{"formula": "single gas-phase pair of neutral Na and Cs atoms", "case": "lowest electronic state found, relative to the separated-atom limit", "xc": "scalar-relativistic LDA", "remark": "not checked against measurements", "interaction energy at a separation of 0.6 Å [eV]": 676.2, "interaction energy at a separation of 0.7 Å [eV]": 418.2, "interaction energy at a separation of 0.8 Å [eV]": 258.7, "interaction energy at a separation of 0.9 Å [eV]": 163.2, "interaction energy at a separation of 1 Å [eV]": 106.7, "interaction energy at a separation of 1.1 Å [eV]": 72.64}
{"formula": "NbI3", "sg": "P63/mcm", "xc": "rev-vdW-DF2", "remark": "not checked against measurements; has imaginary modes; open d shells are described poorly without a U", "Gibbs free energy of formation at 200 °C from solid Nb and I2 gas at 1 bar (harmonic approximation) [eV/atom]": -0.441, "Gibbs free energy of formation at 300 °C from solid Nb and I2 gas at 1 bar (harmonic approximation) [eV/atom]": -0.383, "Gibbs free energy of formation at 400 °C from solid Nb and I2 gas at 1 bar (harmonic approximation) [eV/atom]": -0.326}
{"formula": "LiRuSn₄", "sg": "I4/mcm, No. 140", "case": "r2SCAN lattice parameters and atomic positions", "xc": "r²SCAN", "⟨vF⟩ [×10⁵ m/s]": 5.75}
{"formula": "C-H bond scission in adsorbed CH to give C* + H* on Al/Co-terminated CoAl(110)", "xc": "harmonic transition-state theory on RPBE//rev-vdW-DF2", "remark": "a lower minimum than the products' lies just after the saddle", "300 °C reverse rate constant per site at unit coverages, log10(k/s⁻¹)": 4.3}
{"formula": "baddeleyite-type HfO₂", "case": "niobium-on-hafnium substitution, 1E20 defects/cm3, charge +1 each, free-carrier scattering off, lattice constants a < b < c", "xc": "PBEsol (partly with r²SCAN force constants) + T-matrix and Boltzmann transport", "remark": "the same calculation in r2SCAN missed its lab check on dopants that give free carriers; the defect's scattering is probably a little low; the host's anharmonic force constants fit less well than usual", "κL along a at 300 K [W/(m K)]": 12.4, "κL along b at 300 K [W/(m K)]": 14.3, "lattice contribution to the thermal conductivity normal to both the a and b axes at 300 K [W/(m K)]": 10.8}
{"formula": "bare Ru(0001)", "case": "reaction [CH3S]* + Ru(tmm)(CO)3 → [CH3S]Ru(tmm)(CO)2* + CO (Ru(tmm)(CO)3 = tricarbonyl(trimethylenemethane)ruthenium) at a full inhibitor layer of methanethiol (bound by MeSH → CH3S* + ½ H2; 6.3 per nm²), 1.57 nm² cell", "xc": "r²SCAN+rVV10", "remark": "not checked against measurements; the separated products may be too high", "reaction energy between isolated reactants and isolated products [eV]": 1.17}
{"formula": "the gas-phase dissociative ionization e⁻ + SnH3(CF3) → SnH3 + CF3⁺ + 2 e⁻", "xc": "PBE0-D3(BJ)//ωB97X-D3(BJ)", "remark": "not checked against measurements", "thermochemical threshold at 0 K [eV]": 11.77}
{"formula": "Cu", "sg": "Fm-3m, No. 225", "case": "Bi_Cu at the 1/2⟨110⟩ edge dislocation, 1/2⟨110⟩(111) slip system, dislocation line along ⟨112⟩, one defect every 8.7 Å along the dislocation", "xc": "GGA-PBEsol", "Bi nearest-neighbour distance at the dislocation core [angstrom]": 2.62, "net charge of Bi at the dislocation core from Löwdin population analysis [e]": -0.73, "distance from the dislocation core center to the most stable site [angstrom]": 4.2, "excess Voronoi cell volume at its preferred segregation site in the solute-free core [%]": 5.8}
{"formula": "wurtzite GaN co-doped with Mg (16.7% of cation sites) and Si (16.7% of cation sites)", "case": "no applied stress, one SQS realization with cell contents Ga₃₂Mg₈Si₈N₄₈", "xc": "r²SCAN+rVV10", "Bader charge of Ga (average) [e]": 1.66, "Bader charge of Mg (average) [e]": 1.70, "Bader charge of Si (average) [e]": 3.14, "Bader charge of N (average) [e]": -1.91}
{"formula": "gaseous BiCl2(NEt2)", "xc": "PBE0-D3(BJ)", "permanent dipole moment [D]": 3.88, "HOMO energy, E_HOMO [eV]": -6.68, "calculated energy difference between the LUMO and the HOMO [eV]": 5.01, "ZPE correction to the electronic energy [kJ mol⁻¹]": 369.3, "S⦵(298 K) [J/(mol K)]": 467, "harmonic IR peak position of the most intense band [cm-1]": 299}
{"formula": "the aqueous cleavage of the Si-O bond of Si(OH)2F-OSiH3 (a cluster model of SiO2) by H2F3⁻", "case": "3 further explicit waters, etchant at 1 mol/L, associative path", "xc": "ωB97M-V/SMD//B3LYP-D4", "remark": "this method missed its lab check", "electronic energy change on forming the reactant complex from the isolated reactants [kJ mol⁻¹]": -52.6, "electronic energy of the Si–F bond-forming first transition state with respect to the separated reactants [kJ mol⁻¹]": -45.5, "electronic energy change on forming the intermediate adduct from the isolated reactants [kJ mol⁻¹]": -72.1, "electronic energy of the second transition state (Si–O bond breaking with 2 hydrogen transfers) with respect to the isolated reactants [kJ mol⁻¹]": -40.3, "E_elec(PC) rel. to isolated reactants [kJ mol⁻¹]": -64.8}
{"formula": "SiO₂/Si(001) interface at a compressive biaxial strain of 1.5%", "case": "Si atom (bonded to 4 O at 1.61 to 1.62 Å; 5.9 Å into the amorphous SiO2 from the interface) in a stack", "xc": "HSE06 ΔSCF", "remark": "atoms' shifts narrowly missed their lab check; one small model of the interface; the frozen core made Si's shifts 12% too large in test molecules; includes this model's interface dipole", "Si 2p core-electron binding energy shift (ΔCEBE), with the average inside the silicon set to zero [eV]": 4.15}
{"formula": "YReB4", "sg": "Pbam", "case": "r2SCAN structure, axes c < a < b", "xc": "r²SCAN + SOC + Boltzmann transport with a constant mean free path", "remark": "the same calculation in r2SCAN missed its lab check; the mean Hall coefficient's sign depends on the scattering that is assumed", "ordinary Hall coefficient for B ∥ a and ωcτ ≪ 1 at 295 K (RH < 0 for electrons) [×10⁻¹⁰ m³/C]": 5.73, "initial slope dρ_H/dB of the ordinary Hall resistivity for B ∥ b at 295 K (negative if electron-like) [×10⁻¹⁰ m³/C]": -1.25, "ordinary Hall resistivity per unit field ρH/B at 295 K for weak B along c (negative for electron-like conduction) [×10⁻¹⁰ m³/C]": -1.43, "ordinary RH at 295 K (low-field limit, directional average, negative if electron-like) [×10⁻¹⁰ m³/C]": 1.02}
{"formula": "single gas-phase pair of neutral N and Lu atoms", "case": "lowest state found, repulsive part of V(R), classical collision of moving N with stationary Lu, lab-frame projectile energy", "xc": "scalar-relativistic r²SCAN", "remark": "not checked against measurements", "nuclear stopping cross-section Sn(E) at E = 108 eV [eV Å²]": 38.4, "nuclear stopping cross-section Sn(E) at E = 324 eV [eV Å²]": 72.0, "nuclear stopping cross-section Sn(E) at E = 1080 eV [eV Å²]": 124, "nuclear stopping cross-section Sn(E) at E = 3240 eV [eV Å²]": 177}
{"formula": "glassy AlOF", "case": "ligand transfer F* + TiCl4 → Cl* + TiFCl3, which hands Cl to a top Al atom (originally bonded to 4 F and 2 O), surface unit cell of 1.39 nm²", "xc": "r²SCAN+rVV10", "remark": "not checked against measurements; one site of one small amorphous model; the starting site has a lower form", "ΔE_ads before reaction (negative if bound) [eV]": -1.53, "reaction energy before product desorption, relative to the separated reactants [eV]": -0.56, "reaction energy ΔE = E(separated products) − E(separated reactants), lowest-energy surface structure found [eV]": 0.12}
{"formula": "wurtzite-structured GaN(0001) thin film with tungsten-terminated WN(0001) top and bottom electrodes shorted together", "case": "8 cation planes thick, NiAs-type WN strained to fit the film, single domain", "xc": "r²SCAN+rVV10", "remark": "not checked against measurements", "average out-of-plane polar cation–anion displacement in the bulk [angstrom]": 0.64}